* gas-phase ligand-exchange reaction TiF4 + BCl3 → TiClF3 + BCl2F: transition-state theory with Eckart tunneling on ωB97M-V//ωB97X-D3(BJ) (remark: not checked against measurements; part of the path wasn't followed, so the barrier may be higher) log10 of the per-collision reaction probability at 100 °C in the high-pressure limit -6.5, log10 of the per-collision reaction probability at 200 °C in the high-pressure limit -6.0, log10 of the per-collision reaction probability at 300 °C in the high-pressure limit -5.7, log10 of the per-collision reaction probability at 400 °C in the high-pressure limit -5.4
* O-covered TiN(111) (1 ML O in the sites the next N layer would occupy), 1/3 of the O carrying H, reaction O-H* + Zr(NMe2)4 → O-Zr(NMe2)3* + HNMe2 (Zr(NMe2)4 = tetrakis(dimethylamido)zirconium), A = 0.93 nm², P = 10 Pa: transition-state theory on r²SCAN+rVV10 (remark: this method missed its lab check on sticking probabilities; a lower, reacted state exists; from a constrained structure, not a true saddle; with estimated vibrations) log10 of the reactive uptake coefficient at 250 °C 0.0
* AlN(0001), with NH2 on three in four of the top Al atoms and NH3 on the rest, reaction Mo(PhEt)2 → Mo(PhEt)* + PhEt (Mo(PhEt)2 = bis(ethylbenzene)molybdenum), 1.00 nm² cell, gas at 10 Pa: transition-state theory on optB88-vdW//r²SCAN+rVV10 (remark: r2SCAN+rVV10 missed its lab check on sticking probabilities; a lower path may exist; a structure isn't fully relaxed; from a constrained structure, not a true saddle; the polar slab has an unscreened field; with estimated vibrations) log10 of the reactive uptake coefficient at 250 °C -11.1
* gas-phase reaction MoO2Br2 + Si(NH2)4 → MoO(NHSi(NH2)3)(OH)Br2, second reactant: a molecular model of an amino group; surface modeled: silicon nitride: transition-state theory with Eckart tunneling on ωB97M-V//ωB97X-D3(BJ) (ωB97X-V for some structures) (remark: not checked against measurements; another of the model's groups binds in the highest saddle, which may lie too low) log10 of the per-collision reaction probability at 100 °C in the high-pressure limit -14.0, log10 of the per-collision reaction probability at 200 °C in the high-pressure limit -12.5, log10 of the per-collision reaction probability at 300 °C in the high-pressure limit -11.4, log10 of the per-collision reaction probability at 400 °C in the high-pressure limit -10.7
* gas-phase protolysis MoCp(CO)2(NO) + HI → MoI(CO)2(NO) + CpH: transition-state theory with Eckart tunneling on ωB97M-V//ωB97X-D3(BJ) (remark: this method missed its lab check on rates) log10 of the per-collision reaction probability at 100 °C in the high-pressure limit -19.2, log10 of the per-collision reaction probability at 200 °C in the high-pressure limit -16.2, log10 of the per-collision reaction probability at 300 °C in the high-pressure limit -14.2, log10 of the per-collision reaction probability at 400 °C in the high-pressure limit -12.8
* gas-phase HCl activation by PtCl2(CO)2 through oxidative addition to yield PtHCl3(CO)2: transition-state theory with Eckart tunneling on ωB97M-V//ωB97X-D3(BJ) (remark: this method missed its lab check on rates; may be far slower at low pressure) log10 of the per-collision reaction probability at 100 °C in the high-pressure limit -31.9, log10 of the per-collision reaction probability at 200 °C in the high-pressure limit -26.0, log10 of the per-collision reaction probability at 300 °C in the high-pressure limit -22.1, log10 of the per-collision reaction probability at 400 °C in the high-pressure limit -19.4
* bare ruthenium(0001), reaction MoO2Cl2 → MoO2Cl* + Cl* at a full inhibitor layer of acetylacetone (enol) (bound by Hacac → C5H7O2* + ½ H2; 2.5 per nm²), less one molecule per cell,, A = 1.57 nm², P = 10 Pa: transition-state theory on optB88-vdW//r²SCAN+rVV10 (remark: not checked against measurements; an upper limit; with estimated vibrations) log10 of the reactive uptake coefficient at 400 °C 0.0
* the gas-phase ligand exchange InCl3 + Al(C2H5)3 → In(C2H5)Cl2 + Al(C2H5)2Cl: transition-state theory with Eckart tunneling on ωB97M-V//ωB97X-D3(BJ) (remark: not checked against measurements; in ωB97M-V at 300 °C it's limited by collisions, so only an upper bound; part of the path wasn't followed, so the barrier may be higher; overstated, as the saddle lies below the reactants) log10 of the per-collision reaction probability at 100 °C in the high-pressure limit 0.0, log10 of the per-collision reaction probability at 200 °C in the high-pressure limit 0.0, log10 of the per-collision reaction probability at 300 °C in the high-pressure limit 0.0, log10 of the per-collision reaction probability at 400 °C in the high-pressure limit 0.0
* amorphous MoO3 with 4.1 OH/nm² (model of the native oxide on Mo), reaction O-H* + MoO2Cl2 → O-MoO2Cl* + HCl at a full inhibitor layer of aniline (bound by aniline + OH* → C6H6N* + H2O; 2.7 per nm²), less one molecule per cell,, A = 1.46 nm², P = 10 Pa: transition-state theory on r²SCAN+rVV10 (remark: not checked against measurements; from a constrained structure, not a true saddle; one patch of a glass that a learned potential made; with estimated vibrations) log10 of the reactive uptake coefficient at 400 °C -2.9
* gas-phase reaction Hf(CH3O)(MeCp)2(CH3) + cyclo[OSiH2OSiH2] → Hf(OSiH2OSiH2OCH3)(MeCp)2(CH3), second reactant: a molecular model of a siloxane ring of two Si; surface modeled: silica: transition-state theory with Eckart tunneling on ωB97M-V//ωB97X-D3(BJ) (remark: not checked against measurements; in ωB97M-V at 300 °C it's limited by collisions, so only an upper bound; overstated, as the saddle lies below the reactants) log10 of the per-collision reaction probability at 100 °C in the high-pressure limit 0.0, log10 of the per-collision reaction probability at 200 °C in the high-pressure limit 0.0, log10 of the per-collision reaction probability at 300 °C in the high-pressure limit 0.0, log10 of the per-collision reaction probability at 400 °C in the high-pressure limit -0.2
* gas-phase formation of Rh(CH3O)(CO)2 and CH3CHCH2 from Rh(CH2CHCH2)(CO)2 and CH3OH by protonolysis: transition-state theory with Eckart tunneling on ωB97M-V//ωB97X-D3(BJ) (remark: this method missed its lab check on rates) log10 of the per-collision reaction probability at 100 °C in the high-pressure limit -14.3, log10 of the per-collision reaction probability at 200 °C in the high-pressure limit -12.3, log10 of the per-collision reaction probability at 300 °C in the high-pressure limit -11.1, log10 of the per-collision reaction probability at 400 °C in the high-pressure limit -10.2
* gas-phase reaction RuCp2 + Si(OH)4 → Ru(OSi(OH)3)Cp + CpH, second reactant: a molecular model of a silanol, in a model with no Si-H; surface modeled: silica: transition-state theory with Eckart tunneling on ωB97M-V//ωB97X-D3(BJ) (remark: not checked against measurements) log10 of the per-collision reaction probability at 100 °C in the high-pressure limit -31.8, log10 of the per-collision reaction probability at 200 °C in the high-pressure limit -26.1, log10 of the per-collision reaction probability at 300 °C in the high-pressure limit -22.5, log10 of the per-collision reaction probability at 400 °C in the high-pressure limit -19.9
* formation of W(OH)2F4 from WOF4 and H2O via gas-phase addition: transition-state theory with Eckart tunneling on ωB97M-V//ωB97X-D3(BJ) (ωB97X-V for some structures) (remark: not checked against measurements; may be far slower at low pressure) log10 of the per-collision reaction probability at 100 °C in the high-pressure limit -13.2, log10 of the per-collision reaction probability at 200 °C in the high-pressure limit -11.4, log10 of the per-collision reaction probability at 300 °C in the high-pressure limit -10.2, log10 of the per-collision reaction probability at 400 °C in the high-pressure limit -9.2
* the gas-phase protolysis B(CH3)3 + HCOOH → B(CH3)2(OCHO) + CH4: transition-state theory with Eckart tunneling on ωB97M-V//ωB97X-D3(BJ) (remark: this method missed its lab check on rates) log10 of the per-collision reaction probability at 100 °C in the high-pressure limit -11.5, log10 of the per-collision reaction probability at 200 °C in the high-pressure limit -10.4, log10 of the per-collision reaction probability at 300 °C in the high-pressure limit -9.6, log10 of the per-collision reaction probability at 400 °C in the high-pressure limit -9.0
* gas-phase formation of NbF4I and HF from NbF5 and HI by protonolysis: transition-state theory with Eckart tunneling on ωB97M-V//ωB97X-D3(BJ) (remark: this method missed its lab check on rates) log10 of the per-collision reaction probability at 100 °C in the high-pressure limit -10.2, log10 of the per-collision reaction probability at 200 °C in the high-pressure limit -8.8, log10 of the per-collision reaction probability at 300 °C in the high-pressure limit -7.8, log10 of the per-collision reaction probability at 400 °C in the high-pressure limit -7.2
* amorphous Si3N4 with surface densities of 4.3 NH2 and 4.3 NH per nm², reaction Mo(PhEt)2 → Mo(PhEt)* + PhEt (Mo(PhEt)2 = bis(ethylbenzene)molybdenum) at a full inhibitor layer of butanal (bound by butanal → C4H8O*; 0.9 per nm²), A = 1.16 nm², P = 10 Pa: transition-state theory on HSE06-D3(BJ)//r²SCAN+rVV10 (remark: not checked against measurements; from a constrained structure, not a true saddle; its edge-sharing tetrahedra may be unusually reactive; one patch of a glass that a learned potential made; the slab has a lower form; with estimated vibrations) log10 of the reactive uptake coefficient at 250 °C -13.1
* abstraction reaction RhCl(CO)2 + SiCl3 → Rh(CO)2 + SiCl4 in the gas phase: transition-state theory with Eckart tunneling on ωB97M-V//ωB97X-D3(BJ) (remark: not checked against measurements; in ωB97M-V at 300 °C it's limited by collisions, so only an upper bound; part of the path wasn't followed, so the barrier may be higher; overstated, as the saddle lies below the reactants) log10 of the per-collision reaction probability at 100 °C in the high-pressure limit 0.0, log10 of the per-collision reaction probability at 200 °C in the high-pressure limit 0.0, log10 of the per-collision reaction probability at 300 °C in the high-pressure limit 0.0, log10 of the per-collision reaction probability at 400 °C in the high-pressure limit 0.0
* gas-phase ligand-exchange reaction SiH2Cl2 + Al(C2H5)3 → SiHCl2CH2CH3 + AlH(C2H5)2: transition-state theory with Eckart tunneling on ωB97M-V//ωB97X-D3(BJ) (remark: not checked against measurements) log10 of the per-collision reaction probability at 100 °C in the high-pressure limit -15.1, log10 of the per-collision reaction probability at 200 °C in the high-pressure limit -13.3, log10 of the per-collision reaction probability at 300 °C in the high-pressure limit -12.1, log10 of the per-collision reaction probability at 400 °C in the high-pressure limit -11.2
* amorphous WO3 with 4.1 OH/nm² (model of the native oxide on W), reaction O-H* + Si(nPr)(OMe)3 → O-Si(nPr)(OMe)2* + MeOH (Si(nPr)(OMe)3 = trimethoxy(propyl)silane), A = 1.46 nm², P = 10 Pa: transition-state theory on HSE06-D3(BJ)//r²SCAN+rVV10 (remark: r2SCAN+rVV10 missed its lab check on sticking probabilities; a higher saddle may lie on the way; an upper limit; no saddle was found; one patch of a glass that a learned potential made) log10 of the reactive uptake coefficient at 250 °C 0.0
* a-TiO2 (4.1 OH/nm²), reaction OH* + BuPO3H2 → O2P(OH)Bu* + H2O (BuPO3H2 = butylphosphonic acid), A = 1.46 nm², P = 10 Pa: transition-state theory on HSE06-D3(BJ)//r²SCAN+rVV10 (remark: r2SCAN+rVV10 missed its lab check on sticking probabilities; an upper limit; no saddle was found; one patch of a glass that a learned potential made; the path is probably at a poor site; with estimated vibrations) log10 of the reactive uptake coefficient at 250 °C 0.0
* a-SiO2 (4.1 OH/nm²), reaction [C4H12NSi]* + Ru(cymene)(chd) → [C4H12NSi]Ru(cymene)* + chd (Ru(cymene)(chd) = (1,3-cyclohexadiene)(p-cymene)ruthenium) at a full inhibitor layer of bis(dimethylamino)dimethylsilane (bound by SiMe2(NMe2)2 + H* → SiC4H12N* + C2H7N; 2.1 per nm²), A = 1.45 nm², P = 10 Pa: transition-state theory on HSE06-D3(BJ)//r²SCAN+rVV10 (remark: not checked against measurements; no saddle was found; one patch of a glass that a learned potential made; the products lie above the transition state; the slab has a lower form; with estimated vibrations) log10 of the reactive uptake coefficient at 250 °C -28.4
* gas-phase ligand-exchange reaction AlH(CH3)2 + SiCl4 → AlH(CH3)Cl + SiCl3CH3: transition-state theory with Eckart tunneling on ωB97M-V//ωB97X-D3(BJ) (remark: not checked against measurements) log10 of the per-collision reaction probability at 100 °C in the high-pressure limit -17.3, log10 of the per-collision reaction probability at 200 °C in the high-pressure limit -14.9, log10 of the per-collision reaction probability at 300 °C in the high-pressure limit -13.3, log10 of the per-collision reaction probability at 400 °C in the high-pressure limit -12.2
* gas-phase reaction SiCl(CH3)3 + C6H5OH → Si(CH3)3(OC6H5) + HCl, second reactant: a molecular model of a phenolic hydroxyl; surface modeled: an oxidised carbon mask, or a resist: transition-state theory with Eckart tunneling on ωB97M-V//ωB97X-D3(BJ) (remark: not checked against measurements) log10 of the per-collision reaction probability at 100 °C in the high-pressure limit -21.1, log10 of the per-collision reaction probability at 200 °C in the high-pressure limit -18.0, log10 of the per-collision reaction probability at 300 °C in the high-pressure limit -16.0, log10 of the per-collision reaction probability at 400 °C in the high-pressure limit -14.6
* a-Ta2O5 (4.7 OH/nm²), reaction O-H* + Hf(OiPr)4 → O-Hf(OiPr)3* + iPrOH (Hf(OiPr)4 = tetraisopropoxohafnium), A = 1.27 nm², P = 10 Pa: transition-state theory on optB88-vdW//r²SCAN+rVV10 (remark: r2SCAN+rVV10 missed its lab check on sticking probabilities; an upper limit; no saddle was found; one patch of a glass that a learned potential made; the path is probably at a poor site; the slab has a lower form) log10 of the reactive uptake coefficient at 250 °C 0.0